hydroxylated α-Al₂O₃(0001) surface with 15.3 bridging OH groups per nm², band of the bend of OH bonded to two Al (the 2nd highest in wavenumber of 3 such; one mode per cell) at the reacting site before the step O-H* + HfCl4 → O-HfCl3* + HCl, computational cell 1.4 nm² in area by rev-vdW-DF2 (remark: such values missed their lab check in r2SCAN+rVV10; less sure, as it couples to atoms that were held) -> harmonic wavenumber 794 cm-1
Ca-Ti co-doped wurtzite AlN with 16.7% Ca and 16.7% Ti on the cation sites, (0001) film, εxx = εyy = +2%, single SQS cell (Al₃₂Ca₈Ti₈N₄₈) by r²SCAN+rVV10 (remark: this method missed its lab check) -> optical permittivity perpendicular to c 5.21, optical permittivity along c 5.41
a-HfO₂ with a surface OH coverage of 6.7 per nm², HCOOH adsorbed, 1.19 nm² of surface per supercell by transition-state theory on HSE06-D3(BJ)//r²SCAN+rVV10 (remark: not checked against measurements; one patch of a glass that a learned potential made) -> Arrhenius activation energy of molecular desorption (250 °C) 1.14 eV, log10 of the rate constant of molecular desorption in s⁻¹ (150 °C) 3.7, log10 of the rate constant of molecular desorption in s⁻¹ (250 °C) 6.3, log10 of the rate constant of molecular desorption in s⁻¹ (350 °C) 8.1, log10 of the rate constant of molecular desorption in s⁻¹ (450 °C) 9.3
amorphous In-Ga-Zn oxide (In:Ga:Zn = 1:4:1), In atom (with a share of the trapped electrons; neighbours O at 2.11, 2.14, 2.15, 2.31 and 2.51 Å; nearest metal In at 2.92 Å; 2.91 Å from the defect) at interstitial H (charge -1; as a hydroxyl; nearest metals Ga at 2.4 Å, Zn at 2.6 Å, In at 2.8 Å, In at 2.9 Å and Ga at 3.2 Å) by r2SCAN meta-GGA (remark: a learned potential made the glass; metals trap two of the electrons, and in HSE06 such forms are almost never as stable as charge +1) -> gain of s electrons in the atom's sphere (relative to the same atom without the defect) 0.06
gaseous CH3CH2OSiH2OSiH2OSiH2OSiH2OH by ωB97X-D3(BJ) -> dipole moment 2.37 D
bare (0001)-oriented ruthenium surface, N atom (bonded to Ru of the surface) of reacted NF3 (split into N (on Ru) and 3 × F (on Ru)), surface coverage 0.99 nm⁻² by PBEsol ΔSCF on r²SCAN+rVV10 geometries (remark: its lab check passed, but had no case like this; other products may be lower) -> core-level N 1s binding energy (from the Fermi level, calibrated to one measured line) 397.07 eV
a-Si₂N₂O with NH₂, OH and NH surface densities of 1.7, 3.4 and 3.4 nm⁻², band of the symmetric Si-N stretch of NH bonded to two Si (one mode per cell), computational cell 1.2 nm² in area by DFT (PBEsol) (remark: one small patch, and a learned potential made the glass) -> mean length of the stretching bonds 1.723 Å
an extra Mo atom in amorphous Cu50Zr50, relaxed from the largest voids, mean over sites by RPBE on r²SCAN geometries (remark: not checked against measurements; a learned potential made the glass) -> solution energy (against bulk Mo) 0.71 eV, solution energy at the easiest hop's saddle (against bulk Mo) 1.63 eV
gas-phase oxidative addition MoCp2 + H2 → MoH2Cp2 by ωB97M-V//ωB97X-D3(BJ) -> Eckart tunneling factor at the highest transition state (100 °C, triplet path) 1.1, Eckart tunneling factor at the highest transition state (200 °C, triplet path) 1.1, Eckart tunneling factor at the highest transition state (300 °C, triplet path) 1, Eckart tunneling factor at the highest transition state (400 °C, triplet path) 1
InGaZnO₄ in the amorphous phase, In atom (neighbours O at 2.10, 2.11, 2.24 and 2.42 Å; nearest metal Zn at 2.99 Å; 2.18 Å from the defect) with the most spin in its sphere at an O vacancy (charge +1; the missing O was bonded to 2 In, 1 Ga and 1 Zn; nearest metals Zn at 2.2 Å, In at 2.2 Å, In at 2.4 Å, Ga at 2.8 Å and Zn at 3.2 Å) by r2SCAN meta-GGA (remark: a learned potential made the glass; it may ionize in a larger cell; this form is never the stable one in HSE06) -> net s spin on the atom (in its PAW sphere) 0.103 electrons, net p spin on the atom (in its PAW sphere) 0.053 electrons, net d spin on the atom (in its PAW sphere) 0.007 electrons
diamond cubic silicon, hydrogen interstitial, charge -1, defect conc. 1E20 cm-3, w/o free-carrier scattering by HSE06 (partly with r²SCAN force constants) + T-matrix and Boltzmann transport (remark: the same calculation in r2SCAN missed its lab check on dopants that give free carriers; from a small supercell, whose images affect the defect strongly) -> reduction of the lattice thermal conductivity at 300 K 25 %, added thermal resistivity at 300 K 2.0 m K/kW
copper (space group No. 225), self-supporting film (orientation (111), thickness 3.1 nm), 15-layer slab at 300 K, current in the [101̄] direction, from site projections within atomic spheres by r2SCAN meta-GGA -> share of the ballistic conductance carried by surface states (over 75% of their weight within 5 Å of the surface) 2 %
SiO2 on the polar faces of Al0.25Ga0.75N, O atom (bonded to 2 Si at 1.65 Å with an angle of 141°; 6.2 Å into the amorphous SiO2 from the interface at the metal face (0001) of Al0.25Ga0.75N) in a stack by PBEsol ΔSCF on HSE06 geometries (remark: atoms' shifts narrowly missed their lab check; one small model of the interface) -> core-level O 1s binding-energy shift (relative to the mean line inside the amorphous SiO2) 0.17 eV, initial-state part of the O 1s shift (relative to the mean line inside the amorphous SiO2) 0.25 eV, final-state (screening) part of the O 1s shift (relative to the mean line inside the amorphous SiO2) -0.08 eV
C₂HF₃ + F channel of gas-phase CHF₂CF₂ dissociation, parent molecule: 1,1,2,2-tetrafluoroethyl radical by PBE0-D3(BJ)//ωB97X-D3(BJ) (remark: not checked against measurements) -> bond dissociation energy at 0 K 2.61 eV
interstitial oxygen in amorphous indium gallium zinc oxide (In:Ga:Zn = 1:2:1), at a site where it rests at charge 0 as a peroxide ion, with O bonded to In at 2.14 Å, In at 2.20 Å, and O bonded to Zn at 2.01 Å, Zn at 2.21 Å, In at 2.25 Å by HSE06 hybrid DFT (remark: a learned potential made the glass; not checked against measurements, and a related check on crystals missed; one site in one model) -> transition level above valence band (0/-2) 1.95 eV
reaction Rh(C2H4)2(Cp)* → Rh(C2H4)2* + (Cp)* on Si-terminated MnP-type RhSi(011) (axes b < a < c) by optB88-vdW//rev-vdW-DF2 (remark: the same calculation in rev-vdW-DF2 missed its lab check; DFT didn't follow the whole path; the saddle is mainly another motion than the bond's breaking) -> activation barrier from the adsorbed reactant 0.54 eV, energy of the transition state relative to the gas-phase reactant -0.54 eV
Ba₅Al₅Pb (space group No. 187), at the r2SCAN equilibrium geometry by r²SCAN with spin–orbit coupling -> product ρλ of resistivity and mean free path (constant mean free path, along a) 45.6 ×10⁻¹⁶ Ω m², product ρλ of resistivity and mean free path (constant mean free path, along c) 49.3 ×10⁻¹⁶ Ω m², product ρλ of resistivity and mean free path (constant mean free path, from the conductivity's mean over directions) 46.8 ×10⁻¹⁶ Ω m²
PbCl₂ + O channel of gas-phase PbOCl₂ dissociation by B2GP-PLYP-D3(BJ)//ωB97X-D3(BJ) (remark: not checked against measurements) -> bond dissociation energy at 0 K 0.84 eV
Al3Sc (space group Pm-3m), Ti on Al's site at the antiphase boundary on (111), with a shift of 1/2[1-10] by PBEsol on r²SCAN geometries (remark: not checked against measurements; this method finds another magnetic state) -> segregation energy (on the site nearest the fault plane, negative if bound) -0.149 eV, segregation energy (on the lowest site near the fault, negative if bound) -1.189 eV
isolated neutral S–Hf diatomic system, lowest-lying state found, measured from the free-atom dissociation limit by scalar-relativistic CCSD(T) (remark: not checked against measurements; lacks spin-orbit coupling, which matters here) -> interaction energy (0.9 Å apart) 197.3 eV, interaction energy (1.2 Å apart) 50.76 eV, interaction energy (1.3 Å apart) 32.31 eV, interaction energy (1.4 Å apart) 19.02 eV, interaction energy (1.5 Å apart) 9.965 eV, interaction energy (1.6 Å apart) 3.809 eV
an isolated pair of neutral Ga and Re atoms, lowest electronic state found, positive if the Re end is positive by scalar-relativistic r²SCAN -> dipole moment (0.8 Å apart) 4.55 D, dipole moment (0.9 Å apart) 4.30 D, dipole moment (1 Å apart) 3.88 D, dipole moment (1.1 Å apart) 3.38 D, dipole moment (1.2 Å apart) 1.75 D, dipole moment (1.3 Å apart) 1.71 D
atomic F adsorbed on N-terminated ε-TaN(10-11) by detailed balance with unit sticking on r²SCAN+rVV10//rev-vdW-DF2 (remark: the same calculation in rev-vdW-DF2 missed its lab check on binding energies) -> log10 of the desorption rate constant in s⁻¹ (200 °C) -51.3, log10 of the desorption rate constant in s⁻¹ (300 °C) -39.8, log10 of the desorption rate constant in s⁻¹ (400 °C) -31.8
gaseous ReF4 by PBE0-D3(BJ) -> dipole moment 0.01 D, HOMO energy -8.57 eV, theoretical HOMO-LUMO gap 3.92 eV, zero-point energy 22.6 kJ/mol, standard entropy at 298 K 336 J/(mol K), harmonic wavenumber of the strongest infrared band 694 cm-1
gas-phase dissociation InMe2(GeH3)⁻ → InMe2 + GeH3⁻ by ωB97M-V//ωB97X-D3(BJ) (remark: not checked against measurements) -> dissociation energy at 0 K 1.69 eV